DFT results

At the DFT-PBEsol level, a V_H⁰ center in Pd3TlH in Pm-3m (pure-element reservoirs, 40-atom supercell) shows a formation energy E_f of 0.67 eV.

At the PET-MAD-S 1.6 (machine-learned potential) level, a neutral Au vacancy (site 4 of 4) in Au4Ga3Sn3 in P3m1 (40-atom cell, from the pure elements) shows a formation energy E_f of 0.88 eV.

At the DFT (r2SCAN) level, a Sc_Ag⁰ center (site 2 of 2) in Sc3PdAg3O8 in C2/m (pure-element reservoirs, 30-atom supercell) shows a formation energy E_f of -5.65 eV.

At the r2SCAN+rVV10 level, a Te_i⁰ center in Pb8Se3Te5 in P-4m2 (pure-element reservoirs, 32-atom supercell) shows a formation energy E_f of 1.84 eV.

At the DFT-PBEsol level, a V_O⁰ center (site 2 of 4) in TiRu3O8 in P2/m (pure-element reservoirs, 48-atom supercell) shows a formation energy E_f of 3.21 eV.

According to DFT (LDA), a neutral Li interstitial in RbCl2F in P4/mmm (32-atom cell, from the pure elements) (remark: doubtful: it includes the strain energy of another functional's geometry) has a formation energy E_f of -2.82 eV.

According to PET-OMat-S (machine-learned potential), an Ir_La⁰ center in La2FeIr4Ge3 in P-4m2 (pure-element reservoirs, 30-atom supercell) (remark: not the ground state) has a formation energy E_f of 4.97 eV.

According to DFT (r2SCAN), a neutral Zr vacancy (next to 4 N and 2 O) in Zr5N5O2 in C2/m (36-atom cell, from the pure elements) has a formation energy E_f of 7.12 eV.

At the DFT-PBEsol level, a neutral Ba vacancy (13-fold site) in Ba2S in P4/nmm (24-atom cell, S-rich) shows a formation energy E_f of -0.76 eV.

According to DFT (r2SCAN), a V_Pd⁰ center in Co2Pd in P-62m (Pd-rich limit, 36-atom supercell) has a formation energy E_f of 1.59 eV.

At the DFT (r2SCAN) level, a V_Te⁰ center (next to 3 In and 3 Y) in YIn3Te4 in R-3m (pure-element reservoirs, 32-atom supercell) shows a formation energy E_f of 2.88 eV.

At the HSE06+D3(BJ) level, a Ta_Zr⁰ center in ZrTaS2Te2 in P3m1 (pure-element reservoirs, 24-atom supercell) (remark: doubtful: it includes the strain energy of another functional's geometry) shows a formation energy E_f of 2.08 eV.